Simulation summary

At the transition-state theory on ωB97M-V//r2SCAN+rVV10 level, Mo(CO)6 adsorbed on SiO$_{2}$ (amorphous, Si-CH$_{3}$ surface density 4.1/nm²) (1.45 nm² supercell, gas pressure 10 Pa) (remark: not checked against measurements; one patch of a glass that a learned potential made; the slab may have a lower form) shows a lg θ$_{eq}$ for molecular adsorption at 250 °C, with no reactions considered of -8.0.